Computed values

Q: What does DFT-HSE06 give for Nᵢ in BN (boron nitride) in F-43m (charge 0, spin 1/2, about D2 symmetry, nucleus: B with 4 N at 1.56 to 1.58 Å, 2.87 Å from the atom with the most spin, mean of 4 alike) (remark: in a test radical the isotropic part was over 25% off the all-electron value)?
A: The ¹¹B isotropic HFCC is -0.37 MHz and the ¹¹B anisotropic hyperfine constant b (A∥ = a + 2b) is 0.71 MHz.